Q: What does r2SCAN meta-GGA give for an In atom (with a share of the trapped electrons; neighbours O at 2.09, 2.21, 2.28 and 2.36 Å; nearest metal Zn at 2.52 Å; 2.92 Å from the defect) at interstitial H (charge -1; as a hydroxyl; nearest metals Zn at 2.6 Å, Ga at 2.7 Å, In at 2.7 Å, Zn at 2.8 Å and Ga at 2.8 Å) in amorphous InGaZnO4 (remark: such values missed their lab check, which had only other elements; a learned potential made the glass; metals trap two of the electrons, and in HSE06 such forms are almost never as stable as charge +1)?
A: The ¹¹⁵In quadrupolar coupling constant C_Q is -355 MHz and the asymmetry parameter of the nuclear quadrupole interaction is 0.36.